Computed values

compound  symmetry  functional  ΔEf [eV atom⁻¹]
Ag2H6N2IBr  Pm  r2SCAN meta-GGA  -0.4
Cd2HgZnTe4  Amm2  r2SCAN meta-GGA  -0.5